DFT results

Calculations on [Mo(C2H6O7P2)(H2O)4]+ (solvent: water) (octahedral, quartet, ligand bound by 2 phosphoryl O, protonated at alcohol O and phosphoryl O ×2; ligand, in any protonation state: 1-hydroxyethane-1,1-diphosphonate) with B3LYP-D4/C-PCM with no outer waters yield a shortest bond length from Mo to the ligand's phosphoryl O of 2.082 Å, a longest bond length from Mo to the ligand's phosphoryl O of 2.090 Å, a shortest bond length from Mo to water of 2.148 Å and a longest bond length from Mo to water of 2.170 Å.